Within r²SCAN+rVV10, GeSiC2 (P-6m2) is found to have a volume per atom of 15.0 A^3/atom.
Within PET-OMAD-S (machine-learned potential), cubic HfIn3N4 (hafnium indium nitride) (Pm-3m) (in the HfTi3N4 lattice) is found to have a G_Hill of 141.4 GPa, a Hill-averaged Young's modulus of 388.0 GPa, a C11 of 913.1 GPa, a C12 of 300.5 GPa and a C44 of 79.31 GPa.
Within DFT-PBEsol, tetragonal PbTiO2S (P4/mmm) (at 5 GPa) is found to have a volume per atom of 14.5 A^3/atom.
Within DFT (LDA), AgInSn2 (P-6m2) is found to have a volume per atom of 24.7 A^3/atom.
Ga2Al3Sb5 (Cm) (-1.5% biaxial strain in the (001) plane) was studied in DFT-PBE, where its maximum distance from Sb to its first-shell neighbors equals 2.692 Å and its strain along the (001) plane normal equals 1.125 %.
Within DFT-r2SCAN, KMnHfF7 (Cmcm) is found to have a maximum site-projected spin moment of 4.650 Bohr magnetons.
tetragonal W2MoO9 (tungsten molybdenum oxide) (P4/mmm) was studied in DFT-PBE, where its lattice parameter a equals 3.830 Å, its c-axis lattice parameter equals 11.49 Å, its ρ_calc equals 5.989 g/cm^3, its mean nearest-neighbour distance equals 1.914 Å, its shortest bond length from W to its first coordination sphere equals 1.915 Å and its maximum distance from W to its first-shell neighbors equals 1.919 Å.
Within DFT (LDA), IrO2 (P42/mnm) is found to have a N(E) within ~0.2 eV of E_F of 0.447 states/eV per atom.
SnMoS4 (P-6m2) (+4.5% uniaxial strain along [0001]) was studied in HSE06@PBE, where its calculated band gap equals 0.44 eV.
Within MACE-MPA-0 (machine-learned potential), orthorhombic MgZnSiO4 (Imma) is found to have a G_Hill of 69.51 GPa and a Hill-averaged Young's modulus of 182.4 GPa.
hexagonal intermetallic RbAu4Ga6 (P-6m2) was studied in DFT-r2SCAN, where its volume per atom equals 19.5 A^3/atom.
Within DFT-PBE, monoclinic SrAl6ZrO12 (strontium aluminum zirconium oxide) (C2) (-2% (100) biaxial strain) is found to have a CBM effective mass of 2.35 mₑ.
A free-standing 2D crystal of HfSe2 (hafnium selenide) (+1% in-plane biaxial strain) was studied in r²SCAN+SOC, where its IP equals 6.62 eV.
In the lab, BaSe (Fm-3m) shows a smallest direct gap of 3.66 eV (NaCl type, single crystal, 2 K, direct gap at X point). rock-salt BaSe was studied in HSE06+D3(BJ), where its calculated direct gap E_g,dir equals 3.123 eV.
trigonal PbSi2C2Sn (P3m1) (in the TiSi2C2Sn lattice) was studied in DFT-PBEsol, where its mean nearest-neighbour distance equals 2.027 Å and its mean distance between the lead site and the 10 closest atoms equals 3.068 Å.
BaZr3O6 (P4/mmm) was studied in PW91 (remark: doubtful: it includes the strain energy of another functional's geometry), where its heat of formation equals -2.95 eV/atom.
Within DFT-r2SCAN, RuCoAl2 (P4/mmm) is found to have a calculated band gap of 0.00 eV.
Within DFT-PBE, orthorhombic CrVSe4 (chromium vanadium selenide) (Imma) is found to have a N(E) within ~0.4 eV of E_F of 0.683 states/eV per atom, a degree of spin polarisation around E_F of 64.83 % and a maximum site-projected spin moment of 2.534 Bohr magnetons.
Within DFT-PBEsol, orthorhombic SnSrTi2O6 (tin strontium titanium oxide) (Amm2) is found to have a CBM effective mass of 0.77 mₑ.
SrMnSbF (P4/nmm) was studied in HSEsol, where its magnetization M equals 0.00 μ_B/atom.
rhombohedral Cd5S3Se2 (R3m) (+2% (0001) biaxial strain) was studied in revTPSS, where its calculated band gap equals 0.88 eV.
Li4NaF5 (I4/mmm) (+2.25% shear strain between [001] and [100]) was studied in HSE06+D3(BJ), where its calculated direct gap E_g,dir equals 10.23 eV.
monoclinic Ti2PtNiSi4 (titanium platinum nickel silicide) (Pm) ((001) plane strained biaxially by +1.6%, remaining dimensions unchanged) was studied in DFT-PBE, where its mean nearest-neighbour distance equals 2.433 Å, its shortest bond length from Si to its first coordination sphere equals 2.318 Å and its maximum distance from Si to its first-shell neighbors equals 2.935 Å.
PtPdSi2 (Pmn21) (-2% biaxial strain in the (001) plane) was studied in PET-OMat-S (machine-learned potential), where its E_strained − E_unstrained equals 9.085 meV atom⁻¹ and its half-trace of the in-plane stress tensor (compression negative) equals -4.661 GPa.
Within DFT-PBE, orthorhombic intermetallic Co2PdNi (Pmmm) (remark: without LO-TO splitting) is found to have a highest optical phonon frequency at Γ of 245 cm⁻¹.
Within PBE+D3(BJ), trigonal ScB5N6 (P3m1) (in the AlB5N6 lattice) is found to have a mean nearest-neighbour distance of 1.545 Å and a mean distance between the scandium site and the 3 closest atoms of 1.903 Å.
Within DFT-PBE, hexagonal WN (P-6m2) (+0.8% strain applied along the [1-100] axis) is found to have a lowest Γ-point phonon frequency excluding acoustic modes (imaginary reported as negative) of 446.4 cm⁻¹.
Within DFT-PBE, a free-standing 2D crystal of Sb2Te3 is found to have an IP of 5.03 eV.
Within DFT-PBEsol, monoclinic Sb2O5 (P21/c) is found to have a directionally averaged hole effective mass (harmonic mean) of 0.859 mₑ.
Within DFT-r2SCAN, tetragonal ScInN2 (scandium indium nitride) (P4/mmm) is found to have a CBM effective mass of 0.13 mₑ.
Within DFT-PBEsol, monoclinic RuCoSi2 (ruthenium cobalt silicide) (P21) (-2% (001) biaxial strain) is found to have a lattice parameter a of 4.469 Å, a b lattice parameter of 4.469 Å, a c-axis lattice parameter of 4.661 Å, a ρ_calc of 7.712 g/cm^3, a mean nearest-neighbour distance of 2.314 Å and a shortest bond length from Co to its first coordination sphere of 2.308 Å.
monoclinic In2B3N3P2 (Cm) (at 5 GPa) was studied in rVV10, where its directionally averaged hole effective mass (harmonic mean) equals 0.647 mₑ.